Calculated properties

Within r2SCAN, interfacial Ag in Mo(110)/bcc Ta(110) matched in a coincidence cell (most stable site, one solute atom per 0.63 nm², matched at 9:8 surface cells, rotated by 19.5°, Ta strained by 1.1% and 1.1%) (remark: an idealized interface, with no sites tried inside the Ta; an atom of the conductor has entered the other material) is found to have a nearest Ta neighbor distance of the Ag solute of 2.71 angstrom, a nearest Mo neighbor distance of the Ag solute of 2.73 angstrom, a QTAIM charge of the Ag solute of -0.97 e and an Ag solute Voronoi volume of 17.0 Å³.